DFT results

Within RPBE//rev-vdW-DF2, the reaction TiCl4(g) + 4 Si2H6(g) → TiSi2(s) + 2 SiCl2(g) + 4 H2(g) + 4 SiH4(g) (remark: this method missed its lab check, putting depositions too far uphill) is found to have a reaction energy (electronic) of 2.46 eV, a thermodynamic driving force as ΔG of reaction at 200 °C, each gas at 1 bar of -0.45 eV, a thermodynamic driving force as ΔG of reaction at 300 °C, each gas at 1 bar of -0.99 eV and a thermodynamic driving force as ΔG of reaction at 400 °C, each gas at 1 bar of -1.53 eV.
Within HSE06, an N vacancy with added 2 H near the interface of Al2O3 on GaN(0001) (4.1 Å into the GaN from interface 1, the Ga face, (0001), of GaN against Al2O3) (remark: one site in one model; not checked against measurements) is found to have a binding energy (positive if bound) relative to 2 separate atoms of interstitial H 5.1 Å into the GaN (Fermi level at the VBM of GaN) of -0.95 eV, a binding energy (positive if bound) relative to 2 separate atoms of interstitial H 5.1 Å into the GaN (Fermi level at mid-gap of GaN) of 1.42 eV and a binding energy (positive if bound) relative to 2 separate atoms of interstitial H 5.1 Å into the GaN (Fermi level at the CBM of GaN) of 2.92 eV.
Within r²SCAN+rVV10//rev-vdW-DF2, the reaction MoH2Cp2* → MoH2(cyclo[CCHCHCHCH])(Cp)* + H* on Mo/Si-terminated tetragonal MoSi2(110) (remark: this method puts whole depositions too far uphill; an adsorbate's ring lies on the surface, and has nearly left its metal) is found to have a reaction energy relative to isolated adsorbed species, without coadsorbate interactions of -0.79 eV.
Within PBEsol, the band of the antisymmetric deformation of CH3 bonded to Si (6 modes per cell) at the reacting site after the step O-H* + SiMe3(NMe2) → O-SiMe3* + HNMe2 on AlN(101̄0) with OH and H coadsorbed one per site on all first-layer Al and N atoms respectively (cell covering 0.9 square nanometres) (remark: not checked against measurements; the product may have lower forms; rough, from few k-points) is found to have an IR intensity per cell summed over both in-plane directions of 9.0 km/mol.
Within rev-vdW-DF2, CH₃C(CH₂)O on W(110) (remark: this method missed its lab check) is found to have an E_f [CH₄(g)/H₂O(g)/H₂(g) reference] of 0.91 eV.
Within HSE06, a defect pair of a F interstitial and substitutional W on the In site in InGaZnO₄ (indium gallium zinc oxide) [P2/m, no. 10] (Ga and Zn ordered in rows, charge +1, spin 1/2, on the In site with 6 O at a mean 2.19 Å, about Cs symmetry, nucleus: Ga with 5 O at 1.86 to 2.09 Å, 3.64 Å from the atom with the most spin) (remark: sensitive to the k-mesh; the isotropic part lacks core polarization) is found to have a smallest-magnitude principal value of the ⁶⁹Ga hyperfine tensor of 10.4 MHz, an intermediate-magnitude principal value of the ⁶⁹Ga hyperfine tensor of 10.7 MHz and a gallium-69 hyperfine parameter along the principal axis of strongest coupling of 12.2 MHz.
Within r²SCAN on r²SCAN+rVV10 geometries, the reaction Si-N + HCl → Si-Cl + H-N of one molecule with one Si-N bond in amorphous Hf2Si2O5N2 (at one 1.72 Å bond picked as typical, with the attacked Si bonded to 2 O and 2 N, and the leaving N to 3 Si at angles of 109° and 128° to the bond) (remark: barely checked against measurements; a learned potential made the glass; other bonds change too; probably about 0.2 eV too low, to judge by coupled cluster on molecules; the search is unsure in glasses with a metal; the attacked bond doesn't fully break) is found to have a TS energy (relative to the isolated molecule and bare glass) of 2.45 eV.
Within r2SCAN, a defect pair of substitutional N on the O site and substitutional Al on the Zr site in monoclinic zirconium(IV) oxide [P2₁/c, no. 14] (charge +3, at a 3-fold site of O, C1 symmetry, local vibrational mode: the 2nd highest of 2, an asymmetric O-N-O stretch) (remark: its lab check passed, but had no case like this) is found to have a harmonic wavenumber shift Δν for ¹⁵N-for-¹⁴N substitution at the defect's nitrogen atom of -20.3 1/cm and a harmonic isotopic shift on replacing ¹⁶O with ¹⁸O at a site 1.36 Å from the defect's N of -14.5 1/cm.
Within PBEsol on HSE06 geometries, a defect pair of a C vacancy and substitutional P on the Si site in β-carborundum (3C polytype, charge +2, spin 1/2, about C3v symmetry, nucleus: Si with 3 C at 1.84 to 1.86 Å, 3.27 Å from the atom with the most spin, mean of 3 alike) is found to have a net spin within the atom's Voronoi cell of 0.075 electrons.
Within r²SCAN+rVV10, Al diffusion along the coincidence interface of Cu(111) with two sheets of graphene (coincidence lattice of 12:13 surface meshes, azimuthal rotation 16.1°, graphene strained by -1.5% and -1.5%) (remark: the same calculation in r2SCAN missed its lab check; an idealized interface) is found to have a diffusion activation energy along [1̄01], including any defect formation of 1.70 eV, a diffusion activation energy along [12̄1], including any defect formation of 1.70 eV, a change in diffusion activation energy from bulk to boundary (direction of lowest activation energy) of -0.30 eV and an activation energy of the triple product sδD_gb minus that of bulk diffusion (easiest direction) of -0.39 eV.
Within PBEsol, Mg_Hf in a stack of (010)-oriented m-HfO₂ between (110)-oriented Mo electrodes (distance to the outermost electrode plane 2.8 Å, interface 1, neighbours: 1 Mo, 5 O, sheet density 9.4×10¹³ cm⁻²) (remark: one site in one model; includes another atom's leaving its site) is found to have an electrons donated by the defect to the electrode (Bader) of -0.62 and a QTAIM atomic charge of Mg of 1.69 e.
Within HISS, a-Al₂O₃/a-SiO₂ interface with a nearby oxygen vacancy (0.9 Å into the amorphous SiO2 from interface 1, total charge 0, reaction: Si-Si + HF → Si-F + H-Si) (remark: one path at one site in one model; not checked against measurements) is found to have an initial-state energy, EIS, with the lone neutral site and HF in the gas phase as the energy zero of -0.20 eV, an energy at the top of the minimum-energy path relative to the unreacted neutral site and isolated HF of 1.84 eV and a final-state energy, EFS, with the bare neutral site and HF in the gas phase as the energy zero of -0.20 eV.
An N atom (bonded to 2 C and Ta, and to Si of the surface; one of 2 alike) of intact adsorbed Ta(NtBu)(NEt2)3 on clean (0001) surface of β-Si₃N₄ (coverage 0.67 × 10¹⁴ cm⁻²) was studied in PBEsol ΔSCF on r²SCAN+rVV10 geometries (remark: its lab check passed, but had no case like this; the surface is metastable, as it has a lower form), where its EB(N 1s) (adsorbate-free surface E_vac = 0, calibrated to one experimental line) equals 404.96 eV and its XPS chemical shift of N 1s from the substrate component equals 2.15 eV.
Within HSE06 (partly with r²SCAN force constants) + T-matrix and Boltzmann transport, a B interstitial in ZnO (zinc monoxide) (q = +3, defect density 1×10²⁰ cm⁻³, without phonon-carrier scattering) (remark: the same calculation in r2SCAN missed its lab check on dopants that give free carriers; the defect's scattering is probably a little low; rough, as an atom is too loosely held to be harmonic) is found to have a mean phonon relaxation rate due to defect scattering at 1.5 THz of 79 ns⁻¹, a mean phonon relaxation rate due to defect scattering at 2 THz of 110 ns⁻¹, a mean phonon relaxation rate due to defect scattering at 3 THz of 140 ns⁻¹ and a mean phonon relaxation rate due to defect scattering at 4 THz of 150 ns⁻¹.
A Ga atom (bonded to 4 O; 2.46 Å from the defect) at interstitial H (charge -1; as a hydroxyl; nearest metals Ga at 2.5 Å, In at 2.7 Å, In at 3.0 Å, Ga at 3.1 Å and Zn at 3.1 Å) in amorphous InGaZnO_x (In/Ga/Zn molar ratio 1/2/1) was studied in r2SCAN (remark: such values missed their lab check; a learned potential made the glass; it may ionize in a larger cell; metals trap two of the electrons, and in HSE06 such forms are almost never as stable as charge +1), where its NQCC C_Q for Ga-71 equals 13.5 MHz and its electric-field-gradient (EFG) asymmetry η equals 0.52.
Within HSE06 on r²SCAN geometries, an O atom (neighbours Ga at 1.84 Å (which has 4 O), In at 2.12 Å (5 O), In at 2.21 Å (6 O); 2.47 Å from the defect) at an O vacancy (charge 0; the missing O was bonded to 2 In and 2 Ga; nearest metals Ga at 1.7 Å, Ga at 1.8 Å, In at 2.0 Å, In at 2.4 Å and In at 3.5 Å) in amorphous InGaZnO_x (In/Ga/Zn molar ratio 3/2/1) (remark: such values missed their lab check; a learned potential made the glass; includes a lasting rearrangement of the glass) is found to have an oxygen-17 quadrupolar coupling C_Q of 4.42 MHz and an electric-field-gradient (EFG) asymmetry η of 0.13.